Calculated properties

Task: estimate the PBEsol on HSE06 geometries result for the F_i–B_C center in 4H-silicon carbide (4H polytype, charge -1, spin 1/2, on the quasi-cubic site of C, about Cs symmetry, nucleus: F with 3 Si at 1.88 to 1.93 Å and 1 B at 2.14 Å, part of the defect, 2.14 Å from the atom with the most spin) (remark: this charge is never the stable one).
Answer: net spin on the atom (in its Voronoi cell) 0.101 electrons

Q: What does LAK ΔSCF on r²SCAN geometries give for an O atom (neighbours Ga at 1.87 Å (which has 4 O), Ga at 1.95 Å (5 O), Ga at 1.98 Å (4 O); 2.55 Å from the defect) at an O vacancy holding one H (charge -1; as H on metal; the missing O was bonded to 3 Ga; nearest metals Ga at 1.6 Å, Ga at 1.7 Å, Ga at 2.2 Å, Ga at 3.2 Å and Ga at 3.3 Å) in amorphous Ga-Zn oxide (Ga:Zn = 5:1) (remark: not checked against measurements; a learned potential made the glass; metals trap two of the electrons; without the cell's charged background, about 0.2 eV higher per unit of positive charge)?
A: The core-level O 1s binding-energy shift (relative to its element's mean in the defect-free film) is -0.25 eV.

Q: What does PBEsol on HSE06 geometries give for the Y_Zr–Sc_Zr center in monoclinic zirconia (charge -1, spin 1/2, about C1 symmetry, nucleus: Sc with 7 O at 2.08 to 2.28 Å, part of the defect, 2.15 Å from the atom with the most spin) (remark: not checked against measurements; this charge is never the stable one)?
A: The quadrupole coupling eQVzz/h of ⁴⁵Sc is 5.78 MHz.

Task: estimate the r2SCAN result for V migration by the interstitial mechanism in IrO2 (P42/mnm).
Answer: Bader charge of V (in the lowest state) 1.75 e, magnetic moment of V (in the lowest state) 1.05 μB, relaxation volume (in the lowest state) 12.3 Å³, shortest V-O distance (in the lowest state) 1.89 Å and shortest V-Ir distance (in the lowest state) 2.45 Å

Task: estimate the HSE06 ΔSCF on r²SCAN+rVV10 geometries result for a Fe atom (in FeHO; bonded to O, and to 2 O of the surface) of the adsorbed product of the step O-Fe(C5H5)* + H2O → O-Fe(OH)* + CpH (earlier: FeCp2 binds at O-H and loses Cp as CpH) on (101) face of alpha-cristobalite SiO2 carrying 4.9 hydroxyls per square nanometre as single silanols (coverage 0.61 per nm²) (remark: not checked against measurements; the product may have lower forms; less sure, as electrons probably drifted into a level that the hole pulls down; about the mean of a spin-split line; functionals disagree widely; less sure for a transition metal in a compound).
Answer: core-level Fe 2p3/2 binding-energy shift (relative to Fe bonded to 10 C in gaseous FeCp2) 3.02 eV

Task: estimate the HSE06 on r²SCAN geometries result for an O atom (bonded to 3 In; 3.64 Å from the defect) at an O vacancy (charge +2; the missing O was bonded to 2 In and 2 Zn; nearest metals Zn at 2.2 Å, In at 2.5 Å, Zn at 2.6 Å, In at 2.7 Å and Zn at 3.6 Å) in amorphous oxide with a metal composition of In:Ga:Zn = 3:1:1 (remark: such values missed their lab check; a learned potential made the glass).
Answer: quadrupole coupling C_Q of ¹⁷O 6.43 MHz

Task: estimate the DD-PBE0 on HSE06 geometries result for Y_Al in wurtzite aluminum nitride (charge +1, spin 1/2, about Cs symmetry, nucleus: Al with 4 N at 1.85 to 1.96 Å, 1.96 Å from the atom with the most spin) (remark: the isotropic part lacks core polarization).
Answer: isotropic ²⁷Al hyperfine coupling a -20.2 MHz and axial ²⁷Al hyperfine coupling b (A∥ = a + 2b) 0.92 MHz

Q: What does r²SCAN+rVV10 give for Sb_S in Ge4SeS3 (P-1) (an ordered alloy, on the 2i site with 3 Ge neighbours at a mean 2.44 Å)?
A: The Bader charge of the Sb atom (defect charge +1) is 0.13 e and the Bader charge of the Sb atom (defect charge -1) is -0.23 e.

Task: estimate the r²SCAN+rVV10 result for polar orthorhombic (Pca21) ZrO2 with Ca on 3.12% of the cation sites and W on 3.12% of the cation sites (stress-free, one quasi-random Zr30CaWO64 cell, uniform polarization reversal with the polar and spacer layers swapping roles) (remark: this method missed its lab check; real films switch at far lower fields).
Answer: intrinsic coercive field from the path's steepest slope (forward) 8.8 MV/cm and intrinsic coercive field from the path's steepest slope (backward) 8.0 MV/cm

Task: estimate the RPBE//rev-vdW-DF2 result for the surface reaction NH3_ads → NH2_ads + H_ads on Ir(111) with 2.9 × 10¹⁴ cm⁻² of preadsorbed CH2CHCH2 (1.03 nm² cell).
Answer: reverse activation barrier from the separately adsorbed products 0.98 eV, energy of the transition state relative to the gas-phase reactant 1.26 eV and energy of the transition state less that on the clean surface, both relative to the gas 0.61 eV

Task: estimate the r2SCAN result for the P_Si–N_O center in zircon-type ZrSiO4 (charge 0).
Answer: Bader charge of O (one atom 3.3 Å from the defect's centre) -1.48 e, Bader charge of O (one atom 3.4 Å from the defect's centre) -1.48 e, Bader charge of Zr (one atom 3.6 Å from the defect's centre) 2.75 e, Bader charge of O (mean over 2 atoms 3.7 Å from the defect's centre) -1.49 e, Bader charge of Zr (one atom 3.9 Å from the defect's centre) 2.75 e and Bader charge of Zr (one atom 4.0 Å from the defect's centre) 2.75 e

Task: estimate the HSE06 on r²SCAN geometries result for F interstitial at the Ga-core 30° Shockley partial dislocation in GaAs (gallium arsenide) (F-43m) (Burgers vector 1/6⟨112⟩, line along ⟨110⟩, glide plane (111), core structure: glide set, with its core atoms paired along the line, one defect per 16.0 Å of line) (remark: the same calculation in r2SCAN missed its lab check in Si; includes the potential of a charged line, which depends on the cell).
Answer: binding energy to the dislocation (positive if they attract, Fermi level at mid-gap, charge +1 at the core and -1 in the bulk) 1.75 eV

Task: estimate the TASK on r²SCAN geometries result for orthorhombic MgZnO2 (Pmc2₁) doped with Nb at 3.12% of the Zn sites, i.e. 6.6×10²⁰ Nb per cm³ (ordered alloy, periodic array of neutral dopants, at the undoped r2SCAN lattice, no spin-orbit coupling) (remark: the same calculation in HSE06 missed its lab check).
Answer: rise of the absorption edge (undoped host with as many electrons in rigid bands) 0.695 eV, optical effective mass (undoped host with as many electrons in rigid bands) 0.459 m_e and unscreened plasma energy (undoped host with as many electrons in rigid bands) 1.41 eV

Q: What does r2SCAN give for TaAl3 (tantalum trialuminide) (I4/mmm) (D022 structure, under a constant hydrostatic pressure of 4 GPa, in tension along [001], other stresses relaxed, stress and strain counted from the hydrostatic state)?
A: The transverse strain (perpendicular to the load and to [100], at 15% tensile strain) is -1.5 %.

Task: estimate the RPBE//rev-vdW-DF2 result for the surface reaction HCOOH_ads → HCOO_ads + H_ads on Mo(321) with 9.0 × 10¹⁴ cm⁻² of preadsorbed CO (1.11 nm² cell) (remark: the layer has a lower arrangement that the search missed; the search may have missed a lower arrangement of the layer; any barrier to entering the layer is left out).
Answer: energy of the transition state relative to the gas-phase reactant 1.02 eV

Q: What does HSE06 give for a bismuth-for-aluminum substitution in Al2SbAs (P-4m2) (alloy with an ordered atomic arrangement)?
A: The zero phonon line (electron capture at charge +1) is 0.76 eV, the relaxation energy (electron capture at charge +1) is 0.14 eV, the mean phonon energy (electron capture at charge +1) is 30 meV, the lower bound on the Huang Rhys factor (electron capture at charge +1) is 4.8, the classical barrier to nonradiative capture (electron capture at charge +1) is 0.67 eV and the emission peak if radiative (electron capture at charge +1) is 0.62 eV.

Q: What does HSE06 on r²SCAN geometries give for the F-43m phase of BP with Ge-for-P substitution at 3.12% of the P positions (doping level 1.3×10²¹ cm⁻³) (periodic array of neutral dopants, at the undoped r2SCAN lattice, no spin-orbit coupling) (remark: not checked against measurements)?
A: The Fermi level below the valence band edge (undoped host with as many holes in rigid bands) is 0.357 eV and the density of states at the Fermi level (undoped host with as many holes in rigid bands) is 5.8e+21 per eV per cm³.

Q: What does G0W0@ωB97X-D3(BJ)//ωB97X-D3(BJ) give for gaseous Ru(PMe3) (name: (trimethylphosphine)ruthenium) (remark: not checked against measurements)?
A: The binding energy of occupied level 13 (counted from the highest, with levels of like energy grouped) is 17.5 eV, the binding energy of occupied level 14 (counted from the highest, with levels of like energy grouped) is 22.2 eV and the binding energy of occupied level 15 (counted from the highest, with levels of like energy grouped) is 24.0 eV.

Task: estimate the HSE06 ΔSCF on r²SCAN+rVV10 geometries result for a surface Ga atom (bonded to 3 O, and to N of the adsorbate; level with the adsorbate-free surface's top heavy atom) beside the adsorbed product of the step NH3 → NH2* + H* (NH3 dissociates at a bond to H) on pristine β-Ga2O3(010) (coverage 0.73 per nm²) (remark: its lab check passed, but had no case like this; the surface is metastable, as it has a lower form; the product may have lower forms).
Answer: core-level Ga 2p3/2 binding-energy shift (relative to the substrate's own line) -0.11 eV

Q: What does r²SCAN+rVV10 on rev-vdW-DF2 geometries give for an ordered monolayer of the carboxylic acid C9H18O2 (R-COOH → RCOO* + ½ H2, R = octyl) on bare WC(0001), ending in W (remark: not checked against measurements; a small difference, which magnifies errors; at one density or more, a carboxylate has bent over, and binds through its carbon too)?
A: The reaction energy per added molecule (on going from 3.90 to 4.55 per nm², negative if favourable) is -3.1 eV and the reaction energy per added molecule (on going from 4.55 to 5.47 per nm², negative if favourable) is -2.9 eV.

Task: estimate the RPBE on r²SCAN geometries result for Fe on Si's site in Mo3Si (Pm-3n) (remark: not checked against measurements).
Answer: solution energy (against bulk Fe and bulk Si) 1.49 eV

Q: What does r²SCAN+rVV10 give for tetragonal (P42/nmc) HfO2 with N on 3.12% of the anion sites and compensating vacancies on 1.56% of the O sites (clamped to the polar phase's (001) plane at 0% biaxial strain, in its own lowest orientation, Hf32O61N2 cell) (remark: the tetragonal cell is distorted, and is tetragonal only on average)?
A: The effective coordination number of Hf is 6.4, the mean bond length of Hf is 2.127 Å, the effective coordination number of O is 3.3, the mean bond length of O is 2.127 Å, the effective coordination number of N is 3.8 and the mean bond length of N is 2.150 Å.

Q: What does RPBE//rev-vdW-DF2 give for the reaction WH2Cp2* → WHCp2* + H* on W(110) (remark: an adsorbate's ring lies on the surface, and has nearly left its metal; it probably has a faster way to split)?
A: The activation barrier from the adsorbed reactant is 0.23 eV.

Q: What does r²SCAN+rVV10 give for a wurtzite Al0.67Sc0.33N(0001) thin-film capacitor with its top and bottom Mo(110) electrodes shorted together (8 cation planes thick, ordered alloy with zigzag chains of the rarer cation, bcc Mo strained to fit the film, abrupt single-domain model, polarized from bottom to top, with one N vacancy in the layer of cation plane 2 from the bottom, one per 83 Å², neutral cell, planes counted from the interface that the polarization points away from) (remark: not checked against measurements)?
A: The defect-induced band shift relative to the Fermi level in cation plane 7 is -0.01 eV and the defect-induced band shift relative to the Fermi level in cation plane 8 is 0.00 eV.